First-principles data

formula & symmetry & theory & remark & conduction-band effective mass [m₀] \\
\hline
cubic CsO$_{4}$Cl & F$\bar{4}$3m & LDA & - & 0.58 \\
hafnium zirconium oxide (HfZr$_{2}$O$_{6}$) & P$\bar{3}$m1 & GLLB-SC & doubtful & 1.20 \\